Simulation summary

Calculations on AlSiP (R3m) with WC yield a calculated band gap of 1.02 eV.
With r²SCAN, we obtain for γ′-Ni3Al (Pm-3m) a calculated band gap of 0.00 eV. Experimentally, it has a band gap of 0 eV (Cu3Au type, a metal, no gap).